{"compound": "β-SiC", "system": "Si-site Ti, BTE-RTA at 300 K, neutral defect density of 1e20 cm^-3", "method": "HSE06 (partly with r2SCAN force constants) + T-matrix and Boltzmann transport", "remark": "the same calculation in r2SCAN missed its lab check; may not be converged in the phonon mesh; from a small supercell, whose images affect the defect strongly", "phonon frequency at 50% thermal conductivity accumulation [THz]": 3.3, "mean free path below which phonons carry 50% of the heat [nm]": 1000}